DFT results

Task: estimate the r2SCAN result for hafnium incorporated on the titanium sublattice in Zr3Ti2Si3 (P6_3/mcm) (site fraction 1/8).
Answer: lattice constant a 7.812 Å, lattice constant c 5.354 Å, mean distance from the doped site to its 8 nearest neighbours 2.767 Å and change in volume per atom 0.981 %

Task: estimate the r2SCAN result for zirconium incorporated on the hafnium sublattice in Hf2CSn MAX phase (P6_3/mmc) (6.25% Zr-doped) (remark: doubtful: differences from other cells or methods may come from unequal k-meshes, smearings or other settings).
Answer: lattice constant a 3.330 Å, lattice constant c 14.44 Å and change in volume per atom 0.383 %

In the lab, GeO2 (amorphous, glass) shows a density of 3.65 g/cm³.
Task: estimate the PBE result for alpha-PbO2-type germanium(IV) oxide.
Answer: lattice constant a 4.375 Å, lattice constant b 5.411 Å, lattice constant c 4.840 Å, density 6.064 g/cm³, mean distance to the nearest neighbour 1.899 Å and shortest distance between two atoms 1.899 Å

Q: What does PBEsol give for chromium incorporated on the manganese sublattice in manganous sulfide (Fm-3m) (6.25% Cr-doped) (remark: not the ground state)?
A: The lattice constant a is 4.949 Å, the mean distance from the doped site to its 6 nearest neighbours is 2.427 Å and the change in volume per atom is -0.073 %.

Q: What does PBEsol give for AgAl4 (R-3m)?
A: The lattice constant a is 2.884 Å, the lattice constant c is 33.80 Å, the density is 4.416 g/cm³, the mean distance to the nearest neighbour is 2.796 Å and the shortest distance between two atoms is 2.790 Å.

Q: What does PBEsol give for germanium incorporated on the phosphorus sublattice (site 3 of 6) in In3Ga2AlP6 (P3m1) (16.7% Ge-doped)?
A: The lattice constant a is 3.982 Å, the lattice constant c is 20.20 Å, the mean distance from the doped site to its 4 nearest neighbours is 2.642 Å and the change in volume per atom is 1.615 %.

Q: What does PBE give for Ni2GeSi (Pmn2_1)?
A: The lattice constant a is 3.408 Å, the lattice constant b is 5.320 Å, the lattice constant c is 5.726 Å, the density is 6.978 g/cm³, the mean distance to the nearest neighbour is 2.322 Å and the shortest distance between two atoms is 2.279 Å.

Task: estimate the PBE+D3(BJ) result for phosphorus incorporated on the sulfur sublattice in 1T-niobium(IV) sulfide (doped at 1 in 18, biaxially strained by +1% in the (0001) plane).
Answer: lattice constant a 3.350 Å, lattice constant c 5.665 Å, mean distance from the doped site to its 3 nearest neighbours 2.477 Å and change in volume per atom -0.719 %

Q: What does PBE+D3(BJ) give for Nb2S3Se (P3m1)?
A: The lattice constant a is 3.329 Å and the lattice constant c is 12.05 Å.

Task: estimate the PBEsol result for SrBaF4 (P4/mmm).
Answer: lattice constant a 4.205 Å and lattice constant c 6.007 Å

Q: What does PBEsol give for TlGaPAs (R3m)?
A: The lattice constant a is 4.127 Å and the lattice constant c is 20.21 Å.

Q: What does PBE give for Y2OTe2 (P-6m2)?
A: The lattice constant a is 4.004 Å, the lattice constant c is 10.05 Å, the density is 5.343 g/cm³, the mean distance to the nearest neighbour is 2.735 Å and the shortest distance between two atoms is 2.312 Å.

Task: estimate the PBEsol result for antimony incorporated on the magnesium sublattice in antifluorite dimagnesium silicide (site fraction 1/32).
Answer: lattice constant a 6.338 Å, mean distance from the doped site to its 4 nearest neighbours 2.780 Å and change in volume per atom 0.598 %

Task: estimate the PBE result for Cd6SSe5 (Cm).
Answer: lattice constant a 22.62 Å, lattice constant b 4.355 Å and lattice constant c 7.541 Å

Q: What does PBE+D3(BJ) give for V2SeTe3 (P3m1)?
A: The lattice constant a is 3.477 Å and the lattice constant c is 13.03 Å.

Q: What does PBEsol give for SrSnS3 (Pnma)?
A: The lattice constant a is 8.124 Å, the lattice constant b is 3.871 Å and the lattice constant c is 14.11 Å.

Measurements on BiTaO4 (phase not stated) find a density of 9.149 g/cm³ (from XRD lattice parameters).
Q: What does PBEsol give for bismuth orthotantalate (I4_1/amd)?
A: The lattice constant a is 7.449 Å, the lattice constant c is 6.758 Å, the density is 8.040 g/cm³, the mean distance to the nearest neighbour is 1.938 Å and the shortest distance between two atoms is 1.853 Å.

Q: What does PBEsol give for ZnHgSSe (R3m)?
A: The lattice constant a is 4.072 Å and the lattice constant c is 19.95 Å.

Task: estimate the PBEsol result for silicon incorporated on the indium sublattice in corundum-type diindium trioxide (12.5% Si-doped).
Answer: lattice constant a 5.435 Å, lattice constant c 14.40 Å, mean distance from the doped site to its 6 nearest neighbours 1.865 Å and change in volume per atom -4.007 %

Q: What does PBE give for AlGa3Sb4 (P-43m)?
A: The lattice constant a is 6.220 Å.

Q: What does PBE give for CdZnTe2 (P3m1)?
A: The lattice constant a is 4.518 Å and the lattice constant c is 22.27 Å.

Task: estimate the PBE result for gallium incorporated on the tin sublattice in Mg2SnSiN4 (I-4) (site fraction 1/4).
Answer: lattice constant a 4.726 Å, lattice constant c 8.804 Å, mean distance from the doped site to its 4 nearest neighbours 1.981 Å and change in volume per atom -1.464 %

Task: estimate the PBE+D3(BJ) result for Cd2PCl (P3m1).
Answer: lattice constant a 4.315 Å, lattice constant c 6.866 Å, density 4.367 g/cm³, mean distance to the nearest neighbour 2.546 Å and mean spacing of the layers 6.866 Å

Task: estimate the PBE result for a two-dimensional structure of SnPtS4.
Answer: lattice constant a 3.638 Å, lattice constant b 6.284 Å, mean distance to the nearest neighbour 2.440 Å, height between the outermost atoms 2.811 Å and mean distance from S to its 3 nearest neighbours 2.499 Å

Q: What does PBEsol give for selenium incorporated on the bromine sublattice in CsCl-type caesium bromide (Pm-3m) (site fraction 1/16)?
A: The lattice constant a is 4.249 Å, the mean distance from the doped site to its 8 nearest neighbours is 3.689 Å and the change in volume per atom is 0.148 %.

Q: What does PBE give for phosphorus incorporated on the oxygen sublattice in antiperovskite Ca3SnO (Pm-3m) (site fraction 1/7)?
A: The lattice constant a is 4.927 Å, the mean distance from the doped site to its 6 nearest neighbours is 2.630 Å and the change in volume per atom is 4.922 %.

Experiment gives Ge (Fd-3m) a = 5.658 Å (diamond, 298 K) and a density of 5.32 g/cm³ (fcc, 293 K).
Q: What does LDA give for diamond-cubic Ge (Fd-3m)?
A: The lattice constant a is 5.632 Å, the density is 5.402 g/cm³, the mean distance to the nearest neighbour is 2.439 Å and the mean distance from Ge to its 4 nearest neighbours is 2.439 Å.

Task: estimate the r2SCAN result for Ti3Ta3Al2C4 (P3m1).
Answer: lattice constant a 3.101 Å and lattice constant c 18.71 Å

Q: What does PBE give for CdZnSSe (P3m1)?
A: The lattice constant a is 4.108 Å and the lattice constant c is 13.60 Å.

In the lab, Fe3N (P6322) shows a = 4.693, c = 4.371 Å (ε).
Q: What does PBEsol give for Fe3N (P6322)?
A: The lattice constant a is 4.579 Å and the lattice constant c is 4.264 Å.

Task: estimate the PBEsol result for a thin (10-10)-oriented layer of zirconium(III) nitride (approximately 8 Å thick).
Answer: lattice constant a 3.157 Å, lattice constant b 5.431 Å, mean distance to the nearest neighbour 2.221 Å and height between the outermost atoms 6.884 Å

Task: estimate the PBEsol result for Pd6GeSi2 (P31m).
Answer: lattice constant a 6.527 Å and lattice constant c 3.467 Å